Computed values

According to DFT-r2SCAN, MgGeO₃ [P2₁/m] (+3% uniaxial deformation along [010], cell otherwise fixed) has an effective mass of electrons of 0.39 mₑ.